Calculated properties

Compound	System	Theory	Remark	Bond length S-H [Å]	Bond length S-Sb [Å]	Height above the adsorbate-free surface's top heavy atom [Å]
α-cristobalite SiO2(101) surface with 4.9 single silanol groups per nm²	S atom (in C2H6OSSb; bonded to H and Sb) of the adsorbed product of the step O-Sb(OEt)2* + H2S → O-Sb(OEt)(SH)* + EtOH (earlier: Sb(OEt)3 binds at O-H and loses OEt as EtOH), coverage 0.61 × 10¹⁴ cm⁻²	r2SCAN+rVV10	the product may have lower forms	1.35	2.43	2.6